Computed values

With PBEsol, we obtain for Li-site Na in LiZrPdAl [F-43m, #216] (1 in 8) an energy of substitution of 1.60 eV.
Calculations on Ta-site Ti in ordered Ta<sub>0.4</sub>Nb<sub>0.6</sub>Ru [P2/m, #10] (1 in 6) with r2SCAN+SOC (remark: doubtful: it includes the strain energy of another functional's geometry) yield an energy of substitution of -0.55 eV.
Calculations on Ge-site As (4-fold site) in Ca<sub>2</sub>Cu<sub>4</sub>PtGe<sub>3</sub> [C222, #21] (1 in 9) with HSE06 yield an energy of substitution of -0.29 eV.
With r2SCAN, we obtain for the (110) surface of WMoGe4 [P4/mmm] (7.0 Å film) a ⟨d<sub>NN</sub>⟩ of 2.572 angstrom, a distance between the top and bottom atomic planes of the slab of 4.921 angstrom and a shortest interatomic distance of 2.536 angstrom.